compound, symmetry, case, functional, result
AlAs3In2, "Cm, #8", "point defect Hg_Al, site fraction 1/5", DFT-PBEsol, a 7.293 Å; b 12.68 Å; lattice parameter c 4.223 Å; average distance from the dopant site to its 4 nearest neighbors 2.610 Å; relative change in volume per atom 1.212 %
AlAs3Ga5P3, "P1, #1", "point defect As_P^0 (site 1 of 3), 36-site supercell", PBE0@PBE, theoretical largest gap near E_F 2.632 eV; theoretical energy separation between the highest filled and lowest empty states 2.632 eV